Calculated properties

V3Co [Pm-3n] by r2SCAN → incompressibility 229 GPa
Zr5Sn3B [#193] by r2SCAN → enthalpy of formation -0.74 eV/atom
OsTeSe [#198] by r2SCAN → ρ 10.97 g/cm3, decomposition energy (negative if stable) 25 meV/atom, crystal binding energy relative to isolated atoms 4.49 eV/atom
K2GeO2S [C2/m] by G0W0 from r2SCAN → smallest direct quasiparticle gap from G0W0 on top of r2SCAN 5.66 eV, Eg,dir − Eg (G0W0 on r2SCAN) 0.03 eV
YZr2Cu4Si4 [#71] by PBE → enthalpy of formation -0.61 eV/atom
PtAu5In4 [P3m1] by PBE → ρ 12.67 g/cm3, decomposition energy (negative if stable) 17 meV/atom, crystal binding energy relative to isolated atoms 3.22 eV/atom, density of states at the Fermi energy 0.32 per eV per atom
NaLiO [#129] by r2SCAN → ρ 2.57 g/cm3, decomposition energy (negative if stable) 8 meV/atom, crystal binding energy relative to isolated atoms 3.49 eV/atom
LuIrIn5 [#123] by r2SCAN → magnetization M 0.00 Bohr magnetons per atom
Sr2CrF6 [#139] by r2SCAN+U (remark: the magnetic order is undecided) → largest site-resolved magnetic moment 3.06 μ_B, magnetisation μ0M 0.00 T, energy change from FM to the most stable non-FM ordering -0.6 meV per magnetic atom
KYS2 [#166] by HSEsol → magnetization M 0.00 Bohr magnetons per atom
Lu2CI2 [#166] by HSE06 → calculated band gap 1.11 eV
Li3AlF6 [#162] by r2SCAN+U → magnetization M 0.00 Bohr magnetons per atom
LaRu3Ga2 [P6/mmm], no spin by r2SCAN → cell volume per atom 17.5 Å³ per atom
LuY2O4Br [#63] by PBEsol, at 300 K with vibrations → vibrationally corrected PBEsol equilibrium volume at 300 K 16.71 Å³ per atom
SrMgF4 [#36] by PBE0 → calculated direct band gap 9.84 eV, ρ 3.85 g/cm3, decomposition energy (negative if stable) 22 meV/atom [experimental value: SrMgF4 (Cmcm): density 3.9 g/cm³ (X-ray density, X-ray powder diffraction)]
BaScCu2P2 [#164] by r2SCAN → ρ 5.42 g/cm3, crystal binding energy relative to isolated atoms 4.36 eV/atom, density of states at the Fermi energy 0.556 per eV per atom